HSE06-D3(BJ)//r²SCAN+rVV10 with a CCSD(T) cluster correction gives the reaction H(g) + SiH2Cl* → SiH2* + HCl(g) (abstraction by a radical) at a surface C atom on otherwise H-passivated 4H-SiC (000-1) surface (an adjacent C capped with H, A_cell = 0.98 nm²) (remark: not checked against measurements) a pre-reaction adsorption energy (negative = energetically favorable) of -0.03 eV, an overall reaction energy ΔE (isolated reactants → isolated products) of 0.27 eV, a reaction energy from isolated reactants to adsorbed products (before desorption) of 0.11 eV and an energy change on desorption of the product molecule (adsorbed → gas) of 0.16 eV.
rev-vdW-DF2//r²SCAN+rVV10 predicts that the etch step (*Si)2SiF2 + HF(g) → (*Si)SiF3 + *SiH (HF breaking the Si-Si back bond; once the site has reacted with 1 HF) on Si(100)-(2×1):H with one H on each dimer atom (surface area of 1.18 nm² per cell) (remark: not checked against measurements) has an adsorption energy of the reactant in the initial state, negative when bound of -0.25 eV and an energy change from the separated reactants to the product of -1.11 eV.
RPBE//r²SCAN+rVV10 predicts that the reaction O-HfI3* + H2O → O-HfI2(OH)* + HI (co-reactant's ligand exchange; following O-H* + HfI4 → O-HfI3* + HI; the grafted Hf is bonded to one O and one OH of the surface) on SiO2(101) surface (α-cristobalite) bearing 4.9 OH/nm² as single silanols (A = 1.63 nm² per surface cell) (remark: not checked against measurements) has a ΔE_ads before reaction (negative if bound) of -0.78 eV, a reaction energy ΔE, separated reactants → separated products of -0.04 eV, a reaction energy from separated reactants to adsorbed products, before desorption of 0.03 eV and an energy needed to release the adsorbed product into the gas phase of -0.07 eV.
ωB97M-V//r²SCAN+rVV10 predicts that the ligand transfer F* + Al(CH3)3 → CH3* + AlF(CH3)2, which hands CH3 to a top Zn atom (originally bonded to 5 F) on (110) ZnF2 surface (surface area of 1.65 nm² per cell) (remark: not checked against measurements) has an adsorption energy of the reactant in the initial state, negative when bound of -1.68 eV and an overall reaction energy, separated reactants to separated products of 0.17 eV.
rev-vdW-DF2//r²SCAN+rVV10 predicts that the reaction O-H* + MoO2Cl2 → O-MoO2Cl* + HCl (first ligand exchange) on GaAs(110) surface with every top-layer Ga capped by one OH and every top-layer As capped by one H (A = 1.35 nm² per surface cell) (remark: not checked against measurements) has a ΔE_ads before reaction (negative if bound) of -1.10 eV, a reaction energy ΔE, separated reactants → separated products of -0.35 eV, a reaction energy ΔE, separated reactants → separated products, at the most favorable site found of -0.53 eV, a reaction energy from separated reactants to adsorbed products, before desorption of -0.54 eV and an energy needed to release the adsorbed product into the gas phase of 0.19 eV.
rev-vdW-DF2//r²SCAN+rVV10 gives the reaction BH3(g) → BH2* + H* (dissociative adsorption; BH2 goes to the As atom and H to the Si atom) at the two atoms of one dimer (bare Si and bare As) on clean (001) surface of silicon with 2×1 periodicity (A = 2.36 nm² per surface cell) (remark: not checked against measurements; the adsorbed state is at another site) a ΔE_ads before reaction (negative if bound) of -1.99 eV.
RPBE//r²SCAN+rVV10 predicts that the ligand transfer F* + Zn(CH3)2 → CH3* + ZnF(CH3), which hands CH3 to a top Zn atom (originally bonded to 4 F and 1 O) on fluorinated wurtzite ZnO(10-10), with 11.9 F per nm² (1.34 nm² cell) (remark: not checked against measurements; the surface is metastable, as it has a lower form) has an adsorption energy of the reactant in the initial state, negative when bound of 0.50 eV and an E_rxn for the most stable form of the surface found, isolated reactants to isolated products of 0.13 eV.
RPBE//r²SCAN+rVV10 gives the reaction GeH4(g) + Cl* → GeH3* + HCl(g) (exchange with a surface group; the two bonds swap partners) at a surface Ge atom next to Ge on Si(001)-(2×1):Cl (A = 2.36 nm² per surface cell) (remark: not checked against measurements) a ΔE_ads before reaction (negative if bound) of 0.08 eV, a reaction energy ΔE, separated reactants → separated products of 0.20 eV and a reaction energy from separated reactants to adsorbed products, before desorption of 1.13 eV.
HSE06-D3(BJ)//r²SCAN+rVV10 gives the etch step PF3(g) → F (on 1 Zr) + PF2 (on 1 O and 2 Zr) (PF3 breaking its P-F bond) on pristine monoclinic ZrO2(-111) (simulation cell of 1.33 nm²) (remark: not checked against measurements; the path starts from an adduct) an energy of adsorption before reaction (negative = favourable) of -1.51 eV.
HSE06-D3(BJ)//r²SCAN+rVV10 with a CCSD(T) cluster correction gives the etch step (*N)2(*NH)SnF + H2O(g) → (*N)2SnF(OH)···*NH2 (H2O adding across the Sn-N back bond (to *NH); Sn in place of the reacting Si atom) on (0001) surface of β-Si3N4 terminated by NH2 (6.0 nm⁻²) and NH (6.0 nm⁻²) (simulation cell of 1.50 nm²) (remark: not checked against measurements) an energy of adsorption before reaction (negative = favourable) of -0.40 eV and an E_rxn (product minus isolated reactants) of -0.74 eV.
r²SCAN+rVV10 predicts that the reaction O-H* + SnCl4 → O-SnCl3* + HCl (first ligand exchange) on hydroxylated rutile-SnO2(110) carrying 4.7 terminal OH nm⁻² and 4.7 bridging OH nm⁻² (A = 1.29 nm² per surface cell) (remark: not checked against measurements; sensitive to the slab's thickness) has a ΔE_ads before reaction (negative if bound) of -1.06 eV, a reaction energy ΔE, separated reactants → separated products of 0.15 eV, a reaction energy ΔE, separated reactants → separated products, at the most favorable site found of -0.06 eV, a reaction energy from separated reactants to adsorbed products, before desorption of -0.34 eV and an energy needed to release the adsorbed product into the gas phase of 0.49 eV.
rev-vdW-DF2//r²SCAN+rVV10 gives the ligand transfer F* + BCl3 → Cl* + BFCl2, which hands Cl to a top Mg atom (originally bonded to 5 F) on (110) MgF2 surface (surface area of 1.58 nm² per cell) (remark: not checked against measurements) an adsorption energy of the reactant in the initial state, negative when bound of -0.60 eV.